Computed values

Task: estimate the r2SCAN result for a neutral H interstitial in Hf2AlN MAX phase in P63/mmc (32-atom cell).
Answer: density of states N(E) averaged over approximately EF ± 0.4 eV 0.321 states/eV per atom

Task: estimate the PBEsol result for the Pb_As defect in SnLa4AsS2 in #10 (1 in every 4 substituted).
Answer: density of states N(E) averaged over approximately EF ± 0.4 eV 0.446 states/eV per atom

Q: What does SOGGA give for Ga2Ir4TiHf in #65?
A: The density of states N(E) averaged over approximately EF ± 0.4 eV is 0.257 states/eV per atom, the highest phonon frequency at q = 0 for the cell used in the calculation is 290.8 cm-1 and the ΔE_mix vs. I4/mmm TiIr2Ga and I4/mmm HfIr2Ga is 8.432 meV per atom.

Task: estimate the r2SCAN+D3(BJ)-ATM result for the V_Rh^0 defect in Rh3Ti4 in #148 (supercell size: 28 atoms).
Answer: density of states N(E) averaged over approximately EF ± 0.4 eV 0.931 states/eV per atom

Task: estimate the r2SCAN result for Cu3Ni3Co in #44.
Answer: density of states N(E) averaged over approximately EF ± 0.4 eV 0.942 states/eV per atom, near-EF spin polarization -55.43 % and largest local magnetic moment (spin contribution) 1.927 μ_B

Q: What does mBEEF give for Cu substituting for Ni (site 3 of 4) in Fe6PtPdNi4 in P4mm (12.5% Cu)?
A: The density of states N(E) averaged over approximately EF ± 0.4 eV is 0.647 states/eV per atom, the near-EF spin polarization is -54.27 %, the net magnetic moment of the simulation cell (spin only) is 41.42 μ_B and the largest local magnetic moment (spin contribution) is 3.008 μ_B.

Task: estimate the r2SCAN result for Pb substituting for Al (next to 8 Al and 4 Cu) in CuAl7 in Cm (1 in 42).
Answer: density of states N(E) averaged over approximately EF ± 0.4 eV 0.338 states/eV per atom

Q: What does r2SCAN give for the Fe_Ni^0 defect in Ni2CoFe in #123 (supercell size: 32 atoms)?
A: The density of states N(E) averaged over approximately EF ± 0.4 eV is 0.601 states/eV per atom, the near-EF spin polarization is -54.60 %, the net magnetic moment of the simulation cell (spin only) is 49.85 μ_B and the largest local magnetic moment (spin contribution) is 3.049 μ_B.

Task: estimate the HISS result for the Ni_Cu defect in In2Cu2Sb in #12 (1 in every 12 substituted) (remark: doubtful: it relaxed to a cell whose proportions differ from the given one's by over 8%).
Answer: density of states N(E) averaged over approximately EF ± 0.4 eV 0.285 states/eV per atom

Q: What does r2SCAN+SOC give for AuPd3Sb8 in #148?
A: The density of states N(E) averaged over approximately EF ± 0.4 eV is 0.331 states/eV per atom.

Task: estimate the HSE06 result for the V_C^0 defect in Ti6CO2 in #58 (supercell size: 36 atoms).
Answer: density of states N(E) averaged over approximately EF ± 0.4 eV 0.420 states/eV per atom

Q: What does mBEEF give for the Cl_Se defect in CoTi3Zr3Se2 in #189 (8.33% Cl-doped)?
A: The density of states N(E) averaged over approximately EF ± 0.4 eV is 0.749 states/eV per atom.

Q: What does SCAN+rVV10 give for the Re_Ge defect (site 2 of 3) in IrGe4 in #152 (1 in every 24 substituted)?
A: The density of states N(E) averaged over approximately EF ± 0.4 eV is 0.307 states/eV per atom.

Q: What does HSE06 give for the Se_S defect in ZrHfCS in #164 (1 in every 8 substituted)?
A: The density of states N(E) averaged over approximately EF ± 0.4 eV is 0.174 states/eV per atom.

Task: estimate the HLE17 result for CrZrBa2O6 in #225.
Answer: density of states N(E) averaged over approximately EF ± 0.4 eV 0.437 states/eV per atom, near-EF spin polarization 87.19 % and largest local magnetic moment (spin contribution) 2.405 μ_B

Task: estimate the MVS result for SnPd4Ca2Si3 in #115.
Answer: density of states N(E) averaged over approximately EF ± 0.4 eV 0.430 states/eV per atom

Task: estimate the rVV10 result for W2NbS3Se3 in #8.
Answer: density of states N(E) averaged over approximately EF ± 0.4 eV 0.357 states/eV per atom

Task: estimate the r2SCAN result for Cr substituting for Mo in TaMoIr2Co4 in Amm2 (1 in 4) (remark: doubtful).
Answer: density of states N(E) averaged over approximately EF ± 0.4 eV 0.669 states/eV per atom, near-EF spin polarization -34.68 %, net magnetic moment of the simulation cell (spin only) 12.57 μ_B and largest local magnetic moment (spin contribution) 2.453 μ_B

Task: estimate the PBEsol result for Nb2Ti3ZrSb2 in #107.
Answer: density of states N(E) averaged over approximately EF ± 0.4 eV 0.770 states/eV per atom, shear modulus (VRH average) 67.06 GPa, polycrystalline Young's modulus (Hill) 172.8 GPa, highest phonon frequency at q = 0 for the cell used in the calculation 248.7 cm-1, ΔE_mix vs. P4/mmm Ti2NbSb and P4/mmm Zr2NbSb 24.84 meV per atom and VRH Poisson's ratio 0.288

Task: estimate the HSE06 result for the v_B^0 defect in GaV5B2 in #140 (supercell size: 32 atoms).
Answer: density of states N(E) averaged over approximately EF ± 0.4 eV 0.440 states/eV per atom

Q: What does PBEsol give for a neutral Ga interstitial in Zr6NiGa2 in P-62m (27-atom cell)?
A: The density of states N(E) averaged over approximately EF ± 0.4 eV is 0.965 states/eV per atom.

Task: estimate the r2SCAN+SOC result for the Ge_C defect (site 3 of 3) in Ta3Zr2C5 in #12 (1 in every 15 substituted).
Answer: density of states N(E) averaged over approximately EF ± 0.4 eV 0.275 states/eV per atom

Task: estimate the OFR2 result for a neutral O interstitial in Nb4NiInC2 in P-6m2 (32-atom cell).
Answer: density of states N(E) averaged over approximately EF ± 0.4 eV 0.518 states/eV per atom

Task: estimate the HISS result for Ni2MgTe3 in #182.
Answer: density of states N(E) averaged over approximately EF ± 0.4 eV 0.374 states/eV per atom and highest phonon frequency at q = 0 for the cell used in the calculation 287.2 cm-1

Q: What does PBEsol give for Pd2TiSiGe in #107?
A: The density of states N(E) averaged over approximately EF ± 0.4 eV is 0.677 states/eV per atom.

Task: estimate the PBEsol result for the W_Nb defect (site 1 of 3) in ordered Ta1.25Nb0.75C in #8 (16.7% W-doped).
Answer: density of states N(E) averaged over approximately EF ± 0.4 eV 0.343 states/eV per atom

Task: estimate the HSE06 result for Cu2Sr3O7 in #139.
Answer: density of states N(E) averaged over approximately EF ± 0.4 eV 0.145 states/eV per atom

Task: estimate the vdW-DF-cx result for the As_P defect in Ni2PO5 in #70 (1 in every 4 substituted).
Answer: density of states N(E) averaged over approximately EF ± 0.4 eV 0.293 states/eV per atom, net magnetic moment of the simulation cell (spin only) 0.003 μ_B and largest local magnetic moment (spin contribution) 1.190 μ_B

Task: estimate the HSE06 result for the Hf_Ti defect (12-fold site) in MnTi6P2 in #157 (1 in every 18 substituted) (remark: doubtful: the cells may differ in a second way, such as a distortion that only some of them made, so their differences needn't come from the stated change).
Answer: density of states N(E) averaged over approximately EF ± 0.4 eV 0.434 states/eV per atom

Q: What does r2SCAN+rVV10 give for La4PtNiPd2 in Pmm2?
A: The density of states N(E) averaged over approximately EF ± 0.4 eV is 0.729 states/eV per atom and the ΔE_mix vs. Pmm2 La4PtPd3 and Pmm2 La4PtNi3 is 6.967 meV per atom.

Task: estimate the PBEsol result for RbEuS2 in R-3m.
Answer: density of states N(E) averaged over approximately EF ± 0.4 eV 1.346 states/eV per atom, near-EF spin polarization 97.66 % and largest local magnetic moment (spin contribution) 6.345 μ_B

Q: What does HSE12 give for ZrHf3O in #221?
A: The density of states N(E) averaged over approximately EF ± 0.4 eV is 0.459 states/eV per atom, the shear modulus (VRH average) is 88.94 GPa, the polycrystalline Young's modulus (Hill) is 220.6 GPa, the single-crystal elastic constant C11 is 220.3 GPa, the single-crystal elastic constant C12 is 102.2 GPa and the single-crystal elastic constant C44 is 117.0 GPa.